DFT results

compound  symmetry  method  remark  result  expt.
CuNb3Ru2Sn3(110) slab  Cc  DFT-r2SCAN  may be polar  surface energy 1.86 J/m2  -
CsNO2 (caesium nitrite)  P3_121  DFT-HSE06  -  computed band gap 4.13 eV  -
BeCl4Li2  Fd-3m  DFT-r2SCAN  -  formation energy -1.86 eV/atom  BeCl4Li2 (phase not stated): formation enthalpy -1320 kJ/mol (298 K)
vacancy on a four-coordinated site in HfO2 for Δμ(O) = −1.9 eV  -  VASP (PBEsol, Makov-Payne)  -  depth of the first electron 1.83 eV  -